Computed values

- wurtzite GaN [P63mc], Si on Ga's site next to interstitial H, charge 0, Cs symmetry, local vibrational mode: the 7th highest of 11, in a phonon gap: DFT-r2SCAN (remark: its lab check passed, but had no case like this) ²⁸Si→³⁰Si isotope shift of the harmonic frequency for the defect's Si atom -1.3 1/cm
- perovskite-structured SrTiO3, (110) film at +1% biaxial strain, space group Cc, pseudocubic axes a ≤ b: DFT-PBEsol (remark: not checked against measurements) unit-cell edge length a 3.899 angstrom, cell parameter along the b axis 3.899 angstrom, length of lattice vector c 3.932 angstrom, Vf.u. 59.76 Å3, average cation–anion–cation bond angle between linked octahedra 169.8 degrees, maximum angular distortion of the unit cell from 90° 1.0 degrees
- amorphous gallium-zinc oxide (1:2 Ga:Zn), O vacancy (charge +1; the missing O was bonded to 2 Ga and 2 Zn; nearest metals Zn at 1.7 Å, Ga at 1.8 Å, Ga at 2.2 Å, Zn at 2.9 Å and Ga at 3.6 Å): LAK on r²SCAN geometries (remark: not checked against measurements; a learned potential made the glass; this form is never the stable one in HSE06) standard deviation of the complete electron paramagnetic resonance line shape from hyperfine coupling to indium, gallium and hydrogen nuclei 44.3 mT, second-moment width √M2 of the full In, Ga and H ESR hyperfine envelope omitting the nucleus with the largest share of M2 1.6 mT, spin participation ratio (as a fraction of a cell of about 160 atoms) 0.057
- bare W(110) surface, reaction [C5H7O2]* + HfI4 → I* + [C5H7O2]HfI3* at a full inhibitor layer of acetylacetone (enol) (bound by Hacac → C5H7O2* + ½ H2; 2.7 per nm²), surface cell area 1.48 nm²: r²SCAN+rVV10 (remark: not checked against measurements) TS energy relative to separated reactants 0.91 eV, activation energy Ea referenced to the adsorbed state 1.48 eV, reaction energy before product desorption, relative to the separated reactants -0.25 eV
- amorphous InGaZnO4 of low density (5.53 g/cm³), In atom (bonded to 6 O; 3.34 Å from the defect) at an O vacancy (charge +2; the missing O was bonded to 2 In and 1 Ga; nearest metals In at 2.5 Å, Ga at 3.0 Å, In at 3.0 Å, Zn at 3.1 Å and In at 3.3 Å): DFT-r2SCAN (remark: such values missed their lab check, which had only other elements; a learned potential made the glass) indium-115 quadrupolar coupling C_Q -126 MHz, quadrupole asymmetry parameter η 0.49
- adsorbate layer of (CH3)3CN on Mo5Si3(110) with Si termination, supercell area of 1.01 nm²: rev-vdW-DF2 Φ at 1.0 adsorbates per nm² 4.35 eV, average QTAIM (Bader) charge per adsorbate at 1.0 nm⁻² -1.16 e, Φ at 2.0 adsorbates per nm² 3.94 eV, average QTAIM (Bader) charge per adsorbate at 2.0 nm⁻² -1.18 e, Φ at 3.0 adsorbates per nm² 3.52 eV, average QTAIM (Bader) charge per adsorbate at 3.0 nm⁻² -1.26 e
- freestanding (100)-oriented antipolar Pbca HfO2 thin film with a thickness of 6 cation layers, (a, b, c) = (10.0, 5.2, 5.0) Å for indexing, bare slab in a (2 × 1) simulation cell: LDA on r²SCAN+rVV10 geometries (remark: not checked against measurements) surface energy (mean of both faces) 2.1 J m-2, energy above the bulk monoclinic (P21/c) polymorph 600.4 meV per cation, E_rel of the parent crystal (reference: bulk monoclinic P21/c) 28.9 meV per cation, magnitude of the vacuum-level step across the film 0.00 eV
- gas-phase dissociative ionization e⁻ + SnF4(thf) → SnF4⁺ + THF + 2 e⁻, thf: tetrahydrofuran: B2GP-PLYP-D3(BJ)//ωB97X-D3(BJ) (remark: not checked against measurements) 0 K thermochemical threshold energy 15.34 eV